DFT results

## rubidium lutetium scandium sulfide (Rb$_2$LuScS$_4$) [P-3m1]
r²SCAN+rVV10 results
formation energy per atom: -2.07 eV/atom

## VO$_2$Te [C2/m]
r²SCAN+U+rVV10 results
formation energy per atom: -1.55 eV/atom

## UY2Li2S6 [No. 12]
r2SCAN results
formation energy per atom: -2.01 eV/atom

## Y2HgS4 [Fd-3m]
r²SCAN+rVV10 results
formation energy per atom: -1.77 eV/atom

## C$_6$H$_{12}$Br$_2$N$_4$NiO$_2$ [P2$_1$/c]
r²SCAN+rVV10 results
formation energy per atom: -0.38 eV/atom

## intermetallic Mg$_6$RhPt$_2$ [P-3m1]
r2SCAN results
formation energy per atom: -0.58 eV/atom

## intermetallic Mg$_3$Ti$_2$Al$_{18}$ [Fd-3m]
r2SCAN results
formation energy per atom: -0.17 eV/atom

## Nb2VTe4Se2 [P3m1]
r²SCAN+rVV10 results
formation energy per atom: -0.59 eV/atom

## LiTa2Ru3 [P4/mmm]
r2SCAN results
formation energy per atom: -0.35 eV/atom

## Y$_2$Co$_2$SiC [Immm]
r2SCAN results
formation energy per atom: -0.54 eV/atom

## intermetallic Co$_3$Ni$_3$Rh$_2$ [Pmmn]
r2SCAN results
formation energy per atom: -0.02 eV/atom

## copper gold fluoride (Cu$_3$AuF$_8$) [P-1]
r2SCAN results
formation energy per atom: -1.58 eV/atom

## Y6BS5 [C2/m]
r2SCAN results
formation energy per atom: -2.05 eV/atom

## Sr3As4S9 [Pna21]
r2SCAN results
formation energy per atom: -1.05 eV/atom

## Ba$_3$CaP$_2$N$_6$ [P-3m1]
r2SCAN results
formation energy per atom: -1.10 eV/atom

## thallium lead molybdenum oxide (Tl$_2$PbMo$_2$O$_8$) [R-3m]
r2SCAN results
formation energy per atom: -1.79 eV/atom